DFT results

compound; space group; method; result
Be4MnSe5; I-4; r²SCAN; energy offset ΔE to the next same-spin valence band 0.00 eV
C18H10BrFNNiS10; P1, no. 1; r²SCAN+rVV10; energy offset ΔE to the next same-spin valence band 0.44 eV
BaYFe2O5; Pmma; r²SCAN+U; energy offset ΔE to the next same-spin valence band 0.00 eV
Ni-diopside (CaNiSi2O6); -; r²SCAN+U; energy offset ΔE to the next same-spin valence band 0.00 eV
CeCm(PO4)2; I-4m2, no. 119; r²SCAN+U; "energy offset ΔE to the next same-spin valence band 2.88 eV; energy separation between the spin-up and spin-down valence-band maxima 2.41 eV"
NaCuPd2F8; P-1, no. 2; r²SCAN; energy offset ΔE to the next same-spin valence band 0.29 eV
PbPdNpO6; P-31c, no. 163; r²SCAN; energy offset ΔE to the next same-spin valence band 0.01 eV
CeMoO4Br; Pc, no. 7; r²SCAN+U; "energy offset ΔE to the next same-spin valence band 0.00 eV; energy separation between the spin-up and spin-down valence-band maxima 0.82 eV"
TlV(SeO4)2; C2/m, no. 12; r²SCAN; energy offset ΔE to the next same-spin valence band 0.14 eV
BaCuCo2F8; P-1, no. 2; r²SCAN+U; energy offset ΔE to the next same-spin valence band 0.03 eV
Ac3CuAl2O9; P-3m1, no. 164; r²SCAN; energy offset ΔE to the next same-spin valence band 0.15 eV
MgMnGe2O6; P21/c, no. 14; r²SCAN+U; energy offset ΔE to the next same-spin valence band 0.02 eV
Li2Cr3NbO8; P63mc; r²SCAN+U; energy offset ΔE to the next same-spin valence band 0.00 eV
Cu3OF5; Pc, no. 7; r²SCAN; energy offset ΔE to the next same-spin valence band 0.01 eV
Cu2MnTiS4; I-42m; r²SCAN; energy offset ΔE to the next same-spin valence band 0.00 eV
AcVAsO6; P312, no. 149; r²SCAN+U; energy offset ΔE to the next same-spin valence band 1.59 eV
CsTcHBr6; P-1, no. 2; r²SCAN+rVV10; energy offset ΔE to the next same-spin valence band 0.05 eV
KY2MnO5; Immm; r²SCAN+U; energy offset ΔE to the next same-spin valence band 1.05 eV
Cs2TlFeO4; I-4; r²SCAN+U; energy offset ΔE to the next same-spin valence band 0.12 eV
Pb2CeFeO6; R3, no. 146; r²SCAN+U; energy offset ΔE to the next same-spin valence band 0.29 eV
CaLa2CrO6; P-1, no. 2; r²SCAN+U; energy offset ΔE to the next same-spin valence band 0.01 eV
Ba2CaFeV2F14; C2/c, no. 15; r²SCAN+U; "energy offset ΔE to the next same-spin valence band 0.00 eV; energy separation between the spin-up and spin-down valence-band maxima 1.76 eV"
Cs2HgMnCl6; Fm-3m; r²SCAN+U+rVV10; energy offset ΔE to the next same-spin valence band 0.65 eV
TmVO3; Pnma, no. 62; r²SCAN+U; energy offset ΔE to the next same-spin valence band 0.00 eV